Calculations on Co2Y2B2CN [#99] with r2SCAN yield a cell volume per atom of 11.6 Å³ per atom.
Calculations on WTi3C4 [#139] with r2SCAN yield a number of 3d electrons per titanium atom in filled states of 2.7, a Ti 3d-band center vs. EF (occupied states) of -3.85 eV, a number of 5d electrons per tungsten atom in filled states of 4.6, a number of 2p electrons per carbon atom in filled states of 3.4 and a C 2p-band center vs. EF (occupied states) of -4.11 eV.